Cr2Nb2C3Si (P3m1, No. 156), Sn at the Si position (SnSi) (12-fold site), doped with 16.7% tin / PBEsol+DMFT / max. long-lived d moment (PM state): 1.410 Bohr magnetons / instantaneous d-shell moment (maximum over sites): 2.295 Bohr magnetons
Cu2STe (I-42d, No. 122), neutral S on the Te site (STe), supercell size: 32 atoms / PBEsol+DMFT / max. long-lived d moment (PM state): 0.020 Bohr magnetons / instantaneous d-shell moment (maximum over sites): 0.448 Bohr magnetons
Ni2BiS (Pmma, No. 51), two-dimensional crystal, 1 layer thick / PBEsol+DMFT / max. long-lived d moment (PM state): 0.056 Bohr magnetons / instantaneous d-shell moment (maximum over sites): 0.998 Bohr magnetons / quasiparticle mass enhancement factor m*/m_b: 1.239
TaMn2Ge (Fm-3m, No. 225) / PBEsol+DMFT / max. long-lived d moment (PM state): 0.719 Bohr magnetons / instantaneous d-shell moment (maximum over sites): 2.067 Bohr magnetons / quasiparticle mass enhancement factor m*/m_b: 1.769
VIr3 (Pm-3m) / PBEsol+DMFT / max. long-lived d moment (PM state): 0.141 Bohr magnetons / instantaneous d-shell moment (maximum over sites): 1.817 Bohr magnetons / quasiparticle mass enhancement factor m*/m_b: 1.092
Mo2VSnS8 (Imm2, No. 44) / PBEsol+DMFT / max. long-lived d moment (PM state): 0.944 Bohr magnetons / instantaneous d-shell moment (maximum over sites): 1.933 Bohr magnetons / quasiparticle mass enhancement factor m*/m_b: 2.033
Cs2NaCrF6 (Fm-3m, No. 225) / PBEsol+DMFT / max. long-lived d moment (PM state): 2.932 Bohr magnetons / instantaneous d-shell moment (maximum over sites): 3.014 Bohr magnetons
wolframite-type MgMoO4, Hf at the Mg position (HfMg), 1 in every 4 substituted / PBEsol+DMFT / max. long-lived d moment (PM state): 0.787 Bohr magnetons / instantaneous d-shell moment (maximum over sites): 1.630 Bohr magnetons